Y4Ni3Pd (Pm, No. 6)
functional: r²SCAN
interband ε2 (3 eV): 11
interband ε2 (5 eV): 5.6

CsCoScSe3 (Cmcm, No. 63)
functional: r²SCAN+rVV10
volume: 27.0 Å³/atom

CsRhIrSb2 (I-4m2, No. 119)
functional: r²SCAN+rVV10
colour CIELAB (L*): 72
colour CIELAB (a*): -4
colour CIELAB (b*): 6
colour CIELAB (C*): 7

CoNi3As2 (Ibam, No. 72)
functional: r²SCAN
quadrupole coupling size (As): 64.3 MHz
highest NQR line (As): 32.3 MHz

FeRu4Zn2Ge (P4/mmm, No. 123)
functional: r²SCAN
states at the Fermi level per eV per atom of its element (Fe 3d): 0.36
states at the Fermi level per eV per atom of its element (Ru 4d): 1.54
states at the Fermi level per eV per atom of its element (Zn 3d): 0.055
states at the Fermi level per eV per atom of its element (Ge 4s): 0.026
states at the Fermi level per eV per atom of its element (Ge 4p): 0.11

C17H13NO3 (P-1)
functional: r²SCAN+rVV10
energy above hull: 229 meV/atom
cohesive energy: 5.28 eV/atom
density: 1.45 g/cm³

Ca4Ta2O9 (Pbcn)
functional: r²SCAN
formation energy: -3.29 eV/atom

W4Ir5Ga (P4/mmm, No. 123)
functional: r²SCAN
unscreened plasma energy of free electrons: 6.33 eV
least unscreened plasma energy over polarisations: 5.24 eV
sunlight absorbed by an opaque piece: 39 %
daylight through a 10 nm film: 15 %
width of hyperbolic range: 0.00 eV
mean interband ε2 from 800 to 2500 nm: 28